a-InGaZnO₄ at a low density of 5.53 g/cm³, O atom (bonded to 2 In and 1 Zn; 2.84 Å from the defect) at interstitial H (charge +1; as a hydroxyl; nearest metals Ga at 2.3 Å, Zn at 2.6 Å, Zn at 2.7 Å, Ga at 2.9 Å and In at 3.1 Å) by LAK on r2SCAN geometries (remark: such values missed their lab check; a learned potential made the glass) → ¹⁷O quadrupolar coupling constant C_Q 4.40 MHz